Computed values

S on N's site next to a vacancy of N in wurtzite GaN [P63mc] (charge +1, spin 1/2, about C1 symmetry, nucleus: Ga with 4 N at 1.94 to 1.95 Å, 5.46 Å from the atom with the most spin) was studied in DFT-HSE06 (remark: the isotropic part lacks core polarization), where its ⁶⁹Ga principal hyperfine coupling constant (smallest in magnitude) equals 43.8 MHz, its middle principal value of A(⁶⁹Ga) by magnitude equals 44.0 MHz and its largest-magnitude principal value of the ⁶⁹Ga hyperfine tensor equals 49.9 MHz.